First-principles data

According to HISS, self-trapped holes (a peroxide at charge +2) in amorphous InGaZnO4 (cooled at 3 K/ps) (on atoms within a few Å of an O site at the top of the valence band, originally bonded to Ga at 1.82 Å, Zn at 1.89 Å, Zn at 1.90 Å) (remark: a learned potential made the glass; not checked against measurements, and a related check on crystals missed; a single hole may be bound too weakly; one site in one model; includes a lasting rearrangement of the glass) has an effective Hubbard correlation energy U of the defect of -0.26 eV. At the TASK level, interstitial H near the interfaces of SiO₂ on 4H-SiC(0001) and (000-1) (4.1 Å into the amorphous SiO2 from interface 2, the C face, (000-1), of 4H-SiC against SiO2, bonded to 1 O at charge +1, bonded to 1 Si at charge -1) (remark: one site in one model; the same calculation in HSE06 missed its lab check) shows a disproportionation energy U_eff for 2 D^q → D^(q+1) + D^(q−1), q = 0 of -1.35 eV.